amorphous oxide of In and Zn in the atomic ratio 1:5, Zn atom (bonded to 5 O; to 4 O without the defect; 3.71 Å from the defect) at an O vacancy holding one H (charge -1; as H on metal; the missing O was bonded to 2 In and 1 Zn; nearest metals In at 1.7 Å, Zn at 1.8 Å, In at 2.6 Å, Zn at 2.8 Å and In at 3.0 Å)
functional: r2SCAN
remark: such values missed their lab check; a learned potential made the glass; it may ionize in a larger cell; metals trap two of the electrons, and in HSE06 such forms are almost never as stable as charge +1
zinc-67 quadrupolar coupling C_Q: -12.0 MHz
η (EFG): 0.72

amorphous In-Ga-Zn oxide (In:Ga:Zn = 3:1:1), Zn atom (bonded to 4 O; 3.86 Å from the defect) at an O vacancy holding one H (charge +1; as H on metal; the missing O was bonded to 2 In and 2 Zn; nearest metals Zn at 1.9 Å, Zn at 1.9 Å, In at 2.1 Å, In at 2.5 Å and Zn at 3.7 Å)
functional: LAK on r2SCAN geometries
remark: such values missed their lab check; a learned potential made the glass
zinc-67 quadrupolar coupling C_Q: 20.5 MHz

In-Ga-Zn oxide (amorphous, 1:1:4 metal atomic ratio), Zn atom (bonded to 4 O; 3.96 Å from the defect) at an O vacancy (charge +2; the missing O was bonded to 1 In and 3 Zn; nearest metals Zn at 1.8 Å, Zn at 2.0 Å, Zn at 2.2 Å, In at 2.4 Å and Ga at 3.5 Å)
functional: LAK on r2SCAN geometries
remark: such values missed their lab check; a learned potential made the glass
zinc-67 quadrupolar coupling C_Q: -18.0 MHz

amorphous oxide of In and Zn in the atomic ratio 1:2, Zn atom (bonded to 4 O at 1.94 to 2.00 Å), defect-free, melt-quenched sample 3
functional: r2SCAN
remark: such values missed their lab check; a learned potential made the glass
zinc-67 quadrupolar coupling C_Q: -6.0 MHz
η (EFG): 0.21